Relaxed structures from a DFT study of these cases:
- Fe on Ga's site with added H near the interface of amorphous SiO2 on amorphous InGaZnO4
- Fe on Ga's site near the interface of amorphous SiO2 on amorphous InGaZnO4

They can include metastable forms and reference structures, such as a clean host or a free molecule. Learned potentials proposed many of the starting structures, and made any amorphous part.

A periodic cell (FeGa19HIn20O150Si35Zn20, charge +2, net moment 2 μB), relaxed in r2SCAN:
246
Lattice="11 0 0 0 11 0 0 0 26.3236" pbc="T T T"
Si 9.333 10.086 0.147
O 4.758 10.271 0.118
O 7.643 9.967 0.257
O 6.747 1.89 0.371
O 9.797 0.55 0.498
O 1.591 7.468 0.523
Zn 8.868 2.152 0.571
O 4.678 3.736 0.558
Zn 0.481 5.791 0.594
Ga 6.291 0.168 0.741
O 2.178 2.507 0.749
O 2.097 10.41 0.824
In 5.435 5.782 0.9
O 9.573 6.017 1.012
O 6.662 7.458 1.16
O 10.043 9.033 1.191
In 8.647 7.577 1.886
Ga 0.949 8.742 1.882
Zn 3.042 3.882 1.967
In 1.885 1.004 2.196
O 9.116 3.228 2.166
O 1.104 4.742 2.217
O 6.053 10.847 2.519
O 4.337 5.422 2.678
Zn 4.609 9.427 2.662
O 2.736 8.48 2.837
Ga 10.738 3.622 2.879
O 0.019 7.487 3.099
O 6.056 2.879 3.21
O 0.739 10.27 3.155
O 3.501 10.967 3.348
O 0.527 2.057 3.426
Zn 7.901 2.488 3.411
O 3.189 2.582 3.466
Zn 3.704 7.019 3.725
O 8.198 8.594 3.653
Ga 5.594 4.552 3.789
Zn 7.43 10.332 3.842
O 7.056 5.667 3.889
Zn 0.855 5.918 3.889
In 5.029 1.256 4.008
O 8.573 0.874 4.247
O 5.16 8.278 4.241
Ga 2.252 9.852 4.156
O 10.401 4.532 4.532
In 10.644 0.624 4.687
Zn 6.872 7.464 4.797
In 9.994 8.171 4.777
O 2.459 6.162 4.962
Ga 2.522 2.215 5.151
In 8.454 4.989 5.341
O 6.214 10.972 5.299
O 1.73 0.573 5.453
O 4.83 4.647 5.478
O 7.324 3.242 5.675
O 2.672 9.034 5.713
O 8.602 6.996 5.839
O 10.533 9.847 5.766
O 4.221 1.898 5.924
Zn 5.069 9.401 5.924
O 0.238 6.992 6.129
O 1.853 3.572 6.309
Ga 3.181 4.97 6.266
In 7.88 1.247 6.361
O 10.057 1.858 6.374
Zn 10.83 3.646 6.362
Ga 1.956 7.527 6.496
Ga 5.714 3.594 6.76
O 6.229 8.029 6.899
O 9.42 4.826 7.343
In 2.02 10.483 7.285
O 3.236 6.453 7.418
Ga 10.081 6.628 7.545
Ga 4.519 1.018 7.632
O 6.133 1.932 7.64
Zn 10.012 9.845 7.614
O 4.27 10.187 7.557
O 8.137 10.542 7.588
O 3.969 3.923 7.878
O 6.492 4.983 7.862
Zn 5.267 6.672 7.937
Ga 7.548 8.807 7.908
O 1.603 8.574 8.152
O 2.751 1.281 8.277
O 9.253 8.111 8.297
Zn 10.303 1.643 8.384
Ga 2.354 3.068 8.385
O 0.305 10.98 8.463
O 8.46 2.316 8.585
Ga 7.994 4.144 8.676
O 0.534 3.211 8.776
O 0.499 6.106 8.786
In 2.366 7.012 9.427
Ga 6.798 1.632 9.46
O 4.455 7.658 9.496
O 5.057 0.764 9.642
Zn 4.809 4.129 9.741
Ga 10.921 4.662 9.742
O 6.905 9.038 9.675
In 4.777 9.677 9.721
Zn 0.831 9.613 9.94
O 9.085 4.952 10
O 6.582 3.416 10.112
O 3.079 3.107 10.239
H 6.786 7.604 10.348
O 2.731 10.108 10.472
O 3.678 5.594 10.606
In 3.015 1.123 10.699
O 6.616 6.733 10.835
In 8.307 9.91 10.939
O 10.29 10.431 10.876
O 7.502 0.838 10.985
O 1.427 8.025 11.109
Fe 8.227 5.881 11.348
O 0.725 4.938 11.4
Ga 4.824 6.892 11.384
O 9.729 2.53 11.543
Zn 2.589 4.32 11.66
O 9.189 7.248 11.683
Ga 10.586 0.943 11.922
O 4.784 8.743 11.947
O 1.35 1.529 12.088
In 7.659 2.677 12.065
O 7.705 4.757 12.437
O 3.833 0.415 12.509
In 0.319 6.894 12.46
In 2.773 9.238 12.617
Zn 10.746 3.763 12.655
O 5.66 2.528 12.874
O 7.633 9.461 12.852
O 4.642 6.259 13.136
Si 4.915 1.162 13.441
O 9.938 0.027 13.477
O 2.167 7.135 13.538
Ga 5.768 9.146 13.539
O 2.929 4.43 13.568
O 10.354 5.432 13.648
Zn 8.559 7.909 13.604
O 10.467 8.39 13.734
O 6 0.05 13.873
Si 3.261 6.031 13.943
O 1.387 10.269 13.888
Zn 7.95 0.142 13.96
O 8.275 2.055 14.092
In 1.845 1.478 14.179
O 10.947 2.588 14.177
Si 10.838 9.877 14.231
O 6.64 7.707 14.366
In 4.91 3.818 14.477
O 4.075 9.21 14.521
O 3.999 1.876 14.604
Si 9.553 2.499 15.024
O 6.384 5.014 15.094
Si 9.797 5.409 15.169
O 8.582 6.505 15.241
Si 6.912 6.477 15.409
O 9.202 3.977 15.574
O 3.581 5.867 15.552
O 10.362 9.983 15.783
Si 4.062 9.578 16.12
O 1.7 1.756 16.161
O 0.001 5.787 16.154
O 9.759 1.512 16.278
O 5.392 10.446 16.386
O 7.898 10.786 16.445
O 2.773 10.405 16.609
Si 9.509 10.987 16.727
O 4.377 3.747 16.79
O 6.571 6.983 16.906
Si 3.567 5.182 17.037
O 4.24 8.272 17.038
Si 6.508 0.179 17.246
O 6.2 1.786 17.214
Si 2.366 0.847 17.282
O 2.068 4.925 17.546
Si 0.55 5.523 17.639
Si 4.894 2.547 17.835
Si 5.309 7.367 17.842
O 3.699 1.492 17.975
O 4.442 6.01 18.107
O 0.583 6.987 18.317
O 9.876 10.717 18.259
O 1.328 0.638 18.498
O 10.6 4.52 18.474
O 6.542 10.652 18.771
Si 10.875 0.623 19.183
O 5.312 3.229 19.233
O 5.909 8.099 19.162
O 10.111 2.045 19.269
O 2.628 8.063 19.601
Si 10.374 3.553 19.756
Si 1.177 7.361 19.76
Si 5.944 9.593 19.851
O 4.395 9.91 20.213
O 3.157 4.021 20.431
O 0.206 8.383 20.543
O 0.073 0.002 20.648
Si 4.746 3.885 20.602
O 1.353 6 20.596
O 0.704 3.476 20.657
O 9.161 4.104 20.698
O 5.312 5.386 20.836
Si 3.368 8.828 20.828
Si 1.799 4.545 21.107
O 6.749 9.707 21.236
Si 0.628 9.695 21.41
O 2.235 9.642 21.645
O 4.104 7.68 21.725
O 5.082 2.972 21.888
Si 5.043 6.405 22.067
Si 8.88 3.955 22.288
O 7.615 3 22.543
O 6.503 6.943 22.456
O 1.935 4.657 22.704
O 6.142 0.805 22.82
Si 6.83 10.34 22.75
Si 6.167 2.404 22.945
O 8.936 8.007 22.866
O 10.95 9.68 22.857
O 10.228 3.43 23.004
O 8.568 5.387 23.043
O 8.425 10.577 23.014
Si 7.883 6.861 23.246
O 4.381 5.533 23.292
Si 9.482 9.435 23.438
Si 2.942 5.037 23.894
O 6.185 9.38 23.86
O 5.777 2.864 24.462
Si 10.616 3.426 24.581
O 2.39 6.335 24.71
O 0.772 2.328 24.838
O 3.001 3.686 24.807
O 7.612 6.91 24.857
O 9.651 9.422 25.034
O 2.86 9.074 25.084
O 3.027 0.91 25.166
O 10.947 4.91 25.198
O 9.168 3.155 25.308
Si 2.278 2.358 25.448
In 8.746 5.251 25.637
In 6.229 8.447 25.648
Si 2.783 7.556 25.701
Si 3.166 10.454 25.918
Si 5.965 3.2 26.038
O 4.341 7.263 26.171
O 6.898 4.535 26.266

A periodic cell (FeGa19HIn20O150Si35Zn20, net moment 4 μB), relaxed in r2SCAN:
246
Lattice="11 0 0 0 11 0 0 0 26.3236" pbc="T T T"
Si 9.33 10.07 0.133
O 4.778 10.292 0.052
O 7.641 9.968 0.224
O 9.797 0.544 0.431
O 6.753 1.889 0.371
O 4.673 3.737 0.539
O 1.57 7.481 0.509
Zn 8.87 2.143 0.587
Zn 0.479 5.784 0.592
Ga 6.293 0.166 0.731
O 2.184 2.516 0.722
O 2.129 10.443 0.8
In 5.425 5.782 0.912
O 9.573 6.019 0.989
O 6.664 7.45 1.15
O 10.021 9.033 1.2
In 8.647 7.554 1.905
Ga 0.928 8.711 1.908
Zn 3.012 3.886 1.976
In 1.9 1.006 2.186
O 9.076 3.234 2.164
O 1.084 4.736 2.203
O 6.049 10.813 2.495
O 4.31 5.406 2.666
Zn 4.613 9.395 2.687
O 2.716 8.461 2.829
Ga 10.713 3.612 2.863
O 10.979 7.459 3.087
O 0.737 10.25 3.131
O 6.022 2.862 3.16
O 0.476 2.021 3.348
O 3.509 10.942 3.332
O 3.15 2.549 3.441
Zn 7.876 2.502 3.45
Zn 3.677 7 3.732
O 8.178 8.577 3.652
Ga 5.578 4.532 3.773
Zn 7.425 10.318 3.838
O 7.039 5.651 3.869
Zn 0.813 5.899 3.925
In 5.033 1.233 3.998
O 8.564 0.858 4.225
O 5.147 8.239 4.238
Ga 2.244 9.854 4.154
O 10.389 4.508 4.513
In 10.636 0.619 4.669
Zn 6.858 7.439 4.821
In 9.974 8.174 4.777
O 2.442 6.133 4.95
Ga 2.53 2.197 5.155
In 8.44 4.965 5.332
O 6.2 10.936 5.275
O 1.73 0.549 5.414
O 4.803 4.609 5.45
O 7.309 3.201 5.596
O 2.668 9.012 5.693
O 8.593 6.976 5.822
O 10.532 9.846 5.755
O 4.229 1.878 5.9
Zn 5.062 9.371 5.928
O 0.227 6.981 6.086
O 1.841 3.553 6.276
Ga 3.166 4.948 6.268
In 7.896 1.23 6.356
O 10.067 1.833 6.356
Zn 10.824 3.628 6.381
Ga 1.943 7.513 6.492
Ga 5.692 3.551 6.728
O 6.22 7.997 6.901
O 9.412 4.803 7.292
In 2.011 10.464 7.276
O 3.225 6.434 7.404
Ga 10.057 6.609 7.506
O 4.264 10.152 7.547
Ga 4.518 0.981 7.632
O 6.136 1.893 7.591
Zn 10 9.828 7.611
O 8.118 10.514 7.565
O 6.481 4.95 7.794
O 3.952 3.893 7.86
Ga 7.525 8.788 7.935
Zn 5.248 6.647 7.956
O 1.587 8.559 8.122
O 2.745 1.254 8.222
O 9.244 8.096 8.27
Zn 10.302 1.624 8.401
Ga 2.341 3.025 8.392
O 8.457 2.289 8.524
O 0.293 10.958 8.457
O 0.519 3.21 8.746
Ga 7.947 4.118 8.677
O 0.48 6.082 8.715
Ga 6.826 1.54 9.409
In 2.317 6.999 9.42
O 4.406 7.637 9.502
O 5.074 0.734 9.599
Zn 4.791 4.083 9.729
Ga 10.835 4.668 9.685
O 6.908 8.995 9.7
In 4.796 9.645 9.737
O 6.571 3.344 10.044
O 9.023 4.911 9.961
Zn 0.873 9.651 9.972
O 3.073 3.06 10.216
H 6.692 7.435 10.319
O 2.777 10.114 10.488
O 3.594 5.547 10.578
O 6.514 6.551 10.749
In 3.096 1.11 10.816
O 7.615 0.735 10.881
In 8.445 9.729 10.973
O 10.395 10.457 10.96
O 1.431 8.041 11.081
O 0.597 5.015 11.345
Fe 8.234 5.897 11.448
Ga 4.765 6.79 11.374
O 9.858 2.498 11.536
Zn 2.414 4.281 11.563
O 9.184 7.505 11.692
In 7.792 2.59 11.907
Ga 10.74 0.943 12.035
O 4.783 8.565 12.046
O 1.476 1.615 12.203
O 4.1 0.318 12.441
In 0.256 7.001 12.439
O 7.618 4.572 12.604
Zn 10.658 3.879 12.657
In 2.809 9.204 12.661
O 5.765 2.467 12.793
O 7.607 9.554 12.882
O 4.581 5.764 13.09
O 2.254 6.991 13.402
O 9.987 0.06 13.549
Si 4.958 1.189 13.504
O 2.439 4.284 13.506
O 10.225 5.55 13.643
Zn 8.588 7.992 13.575
Ga 5.796 9.211 13.576
In 5.95 4.271 13.809
O 1.431 10.193 13.832
Si 3.123 5.73 13.922
O 10.477 8.401 13.878
Zn 7.983 0.201 13.953
O 6.038 0.101 14.052
O 8.278 2.116 14.085
O 10.907 2.737 14.21
In 1.99 2.175 14.26
O 6.685 7.678 14.311
Si 10.918 9.905 14.281
O 4.018 1.909 14.573
O 4.12 9.21 14.555
Si 9.518 2.581 15.046
Si 9.786 5.486 15.207
O 6.368 5.228 15.496
O 3.465 5.721 15.503
O 8.655 6.643 15.459
O 9.132 4.064 15.587
Si 7 6.688 15.574
O 10.473 10.079 15.846
O 0.09 5.725 16.118
Si 4.029 9.623 16.134
O 9.721 1.587 16.301
O 1.725 1.954 16.256
O 5.405 10.379 16.496
O 2.758 10.516 16.54
O 7.934 10.768 16.48
Si 9.537 0.043 16.738
O 4.391 3.69 16.903
Si 3.625 5.105 16.998
O 6.579 7.388 16.959
O 4.077 8.314 17.081
Si 6.543 0.151 17.284
Si 2.39 0.935 17.274
O 6.249 1.75 17.275
O 2.13 4.938 17.616
Si 0.622 5.529 17.623
Si 5.223 7.471 17.848
Si 4.932 2.517 17.873
O 3.748 1.441 18.036
O 4.522 6.021 17.999
O 0.627 7.014 18.277
O 9.877 10.779 18.282
O 1.345 0.667 18.489
O 10.624 4.574 18.476
O 6.589 10.63 18.821
Si 10.902 0.664 19.181
O 5.757 8.128 19.242
O 10.142 2.089 19.285
O 5.372 3.157 19.304
O 2.656 8.136 19.596
Si 10.389 3.602 19.749
Si 1.216 7.403 19.716
Si 5.926 9.621 19.896
O 4.401 9.996 20.321
O 3.168 3.998 20.427
O 0.223 8.406 20.503
O 0.098 0.034 20.65
Si 4.757 3.863 20.612
O 1.423 6.047 20.559
O 0.702 3.54 20.671
O 9.162 4.136 20.689
O 5.292 5.381 20.836
Si 3.377 8.868 20.855
Si 1.83 4.586 21.084
O 6.769 9.699 21.265
Si 0.625 9.709 21.396
O 4.092 7.69 21.736
O 2.223 9.645 21.679
O 5.063 2.989 21.937
Si 5.039 6.415 22.056
Si 8.876 3.959 22.273
O 6.506 6.949 22.423
O 7.615 2.995 22.517
O 1.953 4.714 22.682
O 6.145 0.806 22.833
O 10.93 9.676 22.835
Si 6.826 10.337 22.771
O 8.931 7.999 22.855
Si 6.171 2.406 22.954
O 10.218 3.429 22.997
O 8.555 5.383 23.038
O 8.417 10.572 23.061
Si 7.87 6.859 23.236
O 4.398 5.56 23.305
Si 9.477 9.419 23.443
Si 2.951 5.061 23.887
O 6.167 9.366 23.859
O 5.805 2.871 24.471
Si 10.613 3.429 24.573
O 2.392 6.35 24.709
O 0.779 2.338 24.812
O 3.003 3.698 24.778
O 7.593 6.905 24.842
O 9.668 9.373 25.034
O 3.035 0.927 25.123
O 2.858 9.085 25.07
O 10.945 4.916 25.178
O 9.174 3.151 25.312
Si 2.285 2.371 25.427
In 8.739 5.249 25.629
Si 2.774 7.574 25.704
In 6.215 8.448 25.656
Si 3.179 10.475 25.89
Si 5.973 3.202 26.049
O 4.327 7.276 26.185
O 6.903 4.538 26.279

A periodic cell (FeGa19HIn20O150Si35Zn20, charge +1, net moment 3 μB), relaxed in r2SCAN:
246
Lattice="11 0 0 0 11 0 0 0 26.3236" pbc="T T T"
Si 9.337 10.088 0.133
O 4.764 10.285 0.094
O 7.646 9.968 0.23
O 6.748 1.894 0.396
O 9.79 0.555 0.484
O 1.579 7.474 0.52
Zn 8.87 2.161 0.601
O 4.669 3.744 0.554
Zn 0.473 5.789 0.599
Ga 6.297 0.165 0.737
O 2.177 2.521 0.733
O 2.106 10.428 0.816
In 5.426 5.787 0.909
O 9.566 6.028 0.999
O 6.655 7.463 1.163
O 10.035 9.036 1.184
In 8.645 7.579 1.891
Ga 0.942 8.734 1.893
Zn 3.026 3.89 1.976
In 1.891 1.014 2.189
O 9.095 3.248 2.183
O 1.091 4.75 2.224
O 6.057 10.828 2.508
O 4.331 5.421 2.681
Zn 4.617 9.414 2.679
O 2.732 8.476 2.834
Ga 10.723 3.632 2.894
O 0.002 7.482 3.094
O 0.737 10.263 3.147
O 6.036 2.88 3.191
O 3.507 10.961 3.334
O 0.501 2.047 3.386
Zn 7.887 2.519 3.453
O 3.166 2.568 3.451
Zn 3.693 7.016 3.735
O 8.192 8.595 3.652
Ga 5.594 4.552 3.793
Zn 7.436 10.337 3.843
O 7.055 5.667 3.909
Zn 0.831 5.921 3.926
In 5.032 1.249 4.003
O 8.571 0.882 4.243
O 5.158 8.263 4.246
Ga 2.251 9.862 4.153
O 10.396 4.531 4.55
In 10.643 0.64 4.683
Zn 6.874 7.463 4.821
In 9.992 8.195 4.774
O 2.458 6.151 4.963
Ga 2.525 2.211 5.153
O 6.212 10.96 5.283
O 1.728 0.565 5.431
In 8.452 4.993 5.379
O 4.818 4.622 5.472
O 7.325 3.233 5.631
O 2.667 9.035 5.703
O 8.614 7.006 5.84
O 10.505 9.872 5.768
O 4.218 1.876 5.906
Zn 5.078 9.395 5.927
O 0.242 7.015 6.103
O 1.851 3.567 6.291
Ga 3.177 4.959 6.276
In 7.907 1.26 6.364
O 10.075 1.858 6.374
Zn 10.829 3.656 6.421
Ga 1.962 7.53 6.5
Ga 5.718 3.584 6.756
O 6.237 8.025 6.906
In 2.011 10.485 7.282
O 9.419 4.85 7.364
O 3.236 6.448 7.416
Ga 10.073 6.659 7.523
Ga 4.52 0.995 7.625
O 6.134 1.907 7.596
Zn 9.991 9.884 7.623
O 4.275 10.164 7.552
O 8.102 10.555 7.601
O 6.495 4.992 7.818
O 3.963 3.904 7.87
Ga 7.536 8.811 7.946
Zn 5.274 6.659 7.951
O 1.618 8.581 8.145
O 2.755 1.264 8.248
O 9.261 8.144 8.285
Zn 10.306 1.659 8.424
Ga 2.348 3.041 8.395
O 8.47 2.337 8.533
O 0.3 10.987 8.479
O 0.527 3.254 8.747
O 0.479 6.126 8.746
Ga 7.949 4.167 8.751
Ga 6.839 1.547 9.391
In 2.35 7.005 9.425
O 4.46 7.619 9.515
O 5.088 0.728 9.622
Zn 4.806 4.08 9.736
Ga 10.812 4.707 9.695
O 6.922 8.983 9.716
In 4.81 9.634 9.715
O 6.582 3.353 10.018
Zn 0.89 9.635 9.963
O 9.014 4.907 10.097
O 3.088 3.062 10.223
H 6.78 7.409 10.408
O 2.801 10.102 10.495
O 3.628 5.553 10.575
O 7.669 0.734 10.829
In 3.109 1.103 10.795
O 6.58 6.552 10.874
In 8.437 9.754 10.972
O 10.413 10.404 10.986
O 1.446 8.027 11.088
O 0.623 5.027 11.34
Ga 4.797 6.779 11.41
O 9.911 2.471 11.514
Zn 2.439 4.305 11.542
Fe 8.224 5.878 11.671
O 9.125 7.429 11.655
In 7.862 2.593 11.859
Ga 10.76 0.907 12.049
O 4.774 8.566 12.05
O 1.486 1.616 12.19
In 0.271 6.97 12.433
O 3.958 0.362 12.555
O 5.852 2.358 12.558
Zn 10.744 3.84 12.638
O 7.472 4.551 12.559
In 2.802 9.193 12.669
O 7.6 9.545 12.888
O 4.538 5.719 13.093
Si 5.012 1.225 13.416
O 2.231 7.003 13.437
O 9.971 0.042 13.549
O 2.362 4.312 13.489
O 10.141 5.515 13.579
Zn 8.553 7.972 13.592
Ga 5.783 9.189 13.583
In 5.737 4.061 13.821
O 10.441 8.376 13.817
O 1.404 10.159 13.819
Si 3.091 5.731 13.937
O 6.009 0.104 14.03
Zn 7.966 0.195 13.977
O 8.294 2.109 14.044
In 2.068 2.217 14.19
O 10.938 2.716 14.195
O 6.648 7.628 14.272
Si 10.894 9.871 14.264
O 4.239 2.292 14.386
O 4.117 9.181 14.557
Si 9.541 2.551 15.016
Si 9.753 5.451 15.172
O 6.358 5.123 15.387
O 8.609 6.595 15.407
O 3.452 5.674 15.51
Si 6.947 6.592 15.511
O 9.139 4.021 15.572
O 10.44 10.01 15.828
O 0.059 5.717 16.076
Si 4.035 9.589 16.139
O 1.883 1.95 16.159
O 9.759 1.542 16.255
O 7.924 10.77 16.443
O 5.407 10.365 16.475
O 2.765 10.49 16.529
Si 9.533 0.009 16.716
O 4.372 3.662 16.941
O 6.531 7.269 16.909
Si 3.587 5.067 17.017
O 4.08 8.288 17.084
Si 2.419 0.922 17.245
Si 6.541 0.133 17.278
O 6.243 1.732 17.282
O 2.078 4.899 17.592
Si 0.579 5.514 17.595
Si 5.213 7.418 17.843
Si 4.932 2.493 17.905
O 4.468 5.992 18.02
O 3.758 1.399 18.052
O 0.604 6.996 18.25
O 9.861 10.767 18.264
O 1.294 0.728 18.388
O 10.578 4.565 18.452
O 6.601 10.591 18.803
Si 10.884 0.676 19.146
O 5.787 8.089 19.213
O 10.104 2.088 19.274
O 5.369 3.126 19.334
O 2.638 8.102 19.572
Si 10.364 3.601 19.739
Si 1.189 7.387 19.693
Si 5.927 9.584 19.877
O 4.391 9.953 20.266
O 3.164 4.017 20.42
O 0.204 8.409 20.468
O 0.139 0.039 20.599
O 0.693 3.531 20.642
Si 4.749 3.856 20.628
O 1.38 6.037 20.551
O 9.153 4.139 20.697
O 5.312 5.365 20.845
Si 3.367 8.838 20.825
Si 1.812 4.582 21.073
O 6.741 9.683 21.262
Si 0.624 9.707 21.36
O 4.091 7.671 21.711
O 2.219 9.62 21.653
O 5.032 2.989 21.962
Si 5.04 6.405 22.056
Si 8.865 3.961 22.281
O 6.499 6.95 22.442
O 7.596 3.006 22.525
O 1.941 4.706 22.674
O 6.131 0.806 22.826
O 10.915 9.695 22.794
Si 6.809 10.335 22.763
O 8.928 8.005 22.873
Si 6.156 2.405 22.962
O 10.207 3.427 23.004
O 8.4 10.576 23.039
O 8.553 5.386 23.055
Si 7.868 6.863 23.247
O 4.386 5.555 23.303
Si 9.474 9.44 23.427
Si 2.939 5.054 23.88
O 6.154 9.378 23.868
O 5.798 2.859 24.488
Si 10.604 3.425 24.58
O 2.384 6.343 24.71
O 0.768 2.332 24.826
O 2.992 3.694 24.781
O 7.592 6.911 24.856
O 9.684 9.432 25.02
O 3.026 0.921 25.15
O 2.857 9.081 25.082
O 10.938 4.91 25.193
O 9.164 3.151 25.319
Si 2.276 2.369 25.435
In 8.737 5.252 25.632
Si 2.774 7.564 25.703
In 6.212 8.449 25.654
Si 3.169 10.467 25.908
Si 5.969 3.202 26.061
O 4.329 7.269 26.18
O 6.9 4.538 26.291

A periodic cell (FeGa19HIn20O150Si35Zn20, charge -1, net moment 3 μB), relaxed in r2SCAN:
246
Lattice="11 0 0 0 11 0 0 0 26.3236" pbc="T T T"
O 4.79 10.31 0.02
Si 9.327 10.064 0.127
O 7.64 9.975 0.211
O 9.8 0.542 0.394
O 6.759 1.893 0.356
O 4.671 3.733 0.53
O 1.564 7.493 0.501
Zn 8.875 2.139 0.591
Zn 0.485 5.788 0.594
Ga 6.294 0.174 0.729
O 2.181 2.528 0.715
O 2.147 10.468 0.791
In 5.42 5.785 0.922
O 9.583 6.021 0.991
O 6.676 7.444 1.142
O 10.015 9.034 1.198
In 8.653 7.545 1.931
Ga 0.916 8.704 1.924
Zn 2.999 3.897 1.986
In 1.904 1.014 2.188
O 9.063 3.242 2.155
O 1.08 4.743 2.201
O 6.047 10.815 2.487
O 4.298 5.403 2.667
Zn 4.614 9.394 2.697
O 2.698 8.462 2.83
Ga 10.701 3.621 2.859
O 10.959 7.46 3.094
O 0.734 10.256 3.123
O 6.013 2.869 3.151
O 0.456 2.021 3.324
O 3.51 10.941 3.33
O 3.138 2.548 3.438
Zn 7.87 2.521 3.463
Zn 3.666 7.001 3.732
O 8.173 8.588 3.661
Ga 5.577 4.538 3.777
Zn 7.421 10.328 3.842
O 7.039 5.657 3.866
Zn 0.799 5.902 3.941
In 5.032 1.238 3.998
O 8.562 0.867 4.224
O 5.138 8.236 4.235
Ga 2.237 9.862 4.155
O 10.382 4.513 4.507
In 10.634 0.63 4.668
Zn 6.85 7.443 4.826
In 9.964 8.183 4.797
O 2.436 6.136 4.953
Ga 2.532 2.207 5.162
In 8.436 4.976 5.349
O 6.19 10.937 5.271
O 1.731 0.558 5.404
O 4.8 4.612 5.454
O 7.305 3.204 5.584
O 2.665 9.017 5.693
O 8.577 6.99 5.83
O 10.559 9.854 5.756
O 4.23 1.887 5.899
Zn 5.055 9.372 5.928
O 0.223 6.985 6.096
O 1.837 3.562 6.274
Ga 3.164 4.954 6.275
In 7.901 1.243 6.36
O 10.07 1.843 6.356
Zn 10.825 3.641 6.39
Ga 1.941 7.52 6.498
Ga 5.694 3.553 6.731
O 6.211 7.996 6.897
O 9.425 4.813 7.29
In 2.007 10.473 7.273
O 3.224 6.442 7.405
Ga 10.068 6.61 7.532
O 4.26 10.157 7.544
O 8.12 10.512 7.543
Ga 4.517 0.985 7.632
O 6.135 1.893 7.589
Zn 10.002 9.842 7.61
O 6.485 4.945 7.795
O 3.949 3.899 7.868
Ga 7.528 8.784 7.92
Zn 5.26 6.641 7.969
O 1.586 8.567 8.129
O 2.747 1.262 8.217
O 9.253 8.11 8.268
Zn 10.302 1.641 8.409
Ga 2.344 3.031 8.412
O 8.453 2.295 8.524
O 0.295 10.974 8.454
Ga 7.935 4.132 8.728
O 0.487 6.085 8.734
O 0.525 3.217 8.761
Ga 6.832 1.529 9.406
In 2.322 6.999 9.425
O 4.402 7.638 9.5
O 5.077 0.732 9.598
Zn 4.795 4.099 9.739
Ga 10.817 4.672 9.701
O 6.909 8.996 9.679
In 4.811 9.64 9.727
O 9.025 4.908 9.979
Zn 0.886 9.657 9.965
O 6.559 3.325 10.053
O 3.082 3.055 10.231
H 6.705 7.314 10.275
O 2.791 10.115 10.481
O 3.583 5.548 10.588
O 6.497 6.447 10.7
In 3.117 1.105 10.826
O 7.622 0.719 10.88
In 8.466 9.689 10.946
O 10.408 10.458 10.953
O 1.449 8.051 11.091
O 0.597 5.014 11.361
Ga 4.789 6.779 11.359
O 9.853 2.481 11.538
Zn 2.405 4.279 11.569
Fe 8.287 5.927 11.59
O 9.223 7.591 11.649
In 7.777 2.587 11.895
Ga 10.747 0.936 12.03
O 4.792 8.549 12.049
O 1.486 1.595 12.211
O 4.112 0.293 12.449
In 0.248 7.009 12.424
Zn 10.595 3.894 12.644
O 7.63 4.521 12.648
In 2.813 9.19 12.645
O 5.742 2.453 12.826
O 7.594 9.557 12.855
O 4.585 5.769 13.098
O 2.244 6.978 13.407
O 10.001 0.046 13.548
Si 4.951 1.166 13.528
O 2.462 4.27 13.516
Zn 8.59 8.001 13.54
O 10.199 5.565 13.646
Ga 5.801 9.204 13.569
In 5.956 4.277 13.81
O 1.439 10.16 13.842
Zn 7.986 0.197 13.893
Si 3.126 5.727 13.92
O 10.471 8.383 13.904
O 6.043 0.086 14.075
O 8.279 2.093 14.09
O 10.901 2.747 14.203
In 1.98 2.179 14.257
O 6.718 7.684 14.316
Si 10.924 9.889 14.285
O 3.991 1.841 14.608
O 4.128 9.196 14.56
Si 9.516 2.571 15.042
Si 9.778 5.479 15.212
O 6.354 5.242 15.506
O 3.458 5.729 15.508
O 8.66 6.629 15.514
O 9.128 4.052 15.59
Si 7.01 6.691 15.584
O 10.479 10.076 15.853
O 0.099 5.701 16.11
Si 4.027 9.619 16.132
O 9.724 1.582 16.303
O 1.71 1.956 16.26
O 5.399 10.37 16.518
O 2.756 10.514 16.54
O 7.935 10.758 16.503
Si 9.538 0.039 16.737
O 4.393 3.692 16.897
Si 3.629 5.108 16.994
O 6.572 7.404 16.96
O 4.061 8.312 17.086
Si 6.544 0.148 17.287
Si 2.388 0.936 17.266
O 6.249 1.748 17.272
O 2.137 4.936 17.624
Si 0.628 5.521 17.614
Si 5.216 7.476 17.846
Si 4.931 2.517 17.864
O 3.745 1.445 18.03
O 4.525 6.021 18.002
O 0.627 7.01 18.265
O 9.885 10.774 18.283
O 1.355 0.661 18.494
O 10.629 4.572 18.476
O 6.583 10.642 18.832
Si 10.91 0.659 19.178
O 5.747 8.134 19.243
O 10.152 2.085 19.282
O 5.369 3.157 19.297
O 2.652 8.141 19.588
Si 10.393 3.599 19.745
Si 1.214 7.403 19.703
Si 5.922 9.626 19.897
O 4.397 9.999 20.328
O 3.168 3.998 20.428
O 1.425 6.049 20.548
O 0.22 8.405 20.493
Si 4.758 3.86 20.607
O 0.1 0.032 20.65
O 0.704 3.543 20.672
O 9.161 4.126 20.68
O 5.295 5.378 20.832
Si 3.374 8.866 20.851
Si 1.831 4.591 21.081
O 6.768 9.698 21.263
Si 0.622 9.704 21.392
O 4.088 7.685 21.726
O 2.219 9.637 21.678
O 5.064 2.982 21.928
Si 5.04 6.413 22.051
Si 8.874 3.955 22.266
O 6.505 6.951 22.413
O 7.615 2.988 22.508
O 1.952 4.73 22.676
O 6.146 0.802 22.831
O 8.928 7.996 22.839
O 10.927 9.668 22.83
Si 6.828 10.332 22.771
Si 6.171 2.403 22.951
O 10.215 3.429 22.991
O 8.55 5.383 23.011
O 8.42 10.569 23.056
Si 7.87 6.855 23.228
O 4.398 5.561 23.298
Si 9.474 9.411 23.44
Si 2.948 5.077 23.885
O 6.173 9.355 23.852
O 5.803 2.873 24.462
Si 10.612 3.437 24.57
O 2.393 6.373 24.695
O 0.782 2.349 24.8
O 2.999 3.714 24.773
O 7.598 6.901 24.83
O 9.663 9.355 25.029
O 3.039 0.945 25.105
O 2.859 9.1 25.063
O 10.947 4.926 25.166
O 9.178 3.157 25.312
Si 2.286 2.383 25.424
In 8.738 5.253 25.644
Si 2.773 7.591 25.703
In 6.218 8.45 25.661
Si 3.188 10.494 25.88
Si 5.972 3.205 26.044
O 4.323 7.284 26.185
O 6.896 4.544 26.264
